According to DFT-r2SCAN, RbAg2TiF8 (P-1, no. 2) has a F 2p orbital occupancy per atom of 5.6 and a band center ε_2p − E_VBM of occupied F states of -3.83 eV. According to DFT-r2SCAN, Sr6Ta2O11 (P1) has an electron effective mass of 0.73 m0. According to DFT-r2SCAN, Nb4Co5As5 (I-4, no. 82) has a valence-band separation Ev1 − Ev2 of 0.00 eV. At the DFT-r2SCAN level, HfZr12Bi3 (Pmmm, no. 47) shows a hyperbolic bandwidth of 0.00 eV and a mean interband ε″ (800–2500 nm) of 49.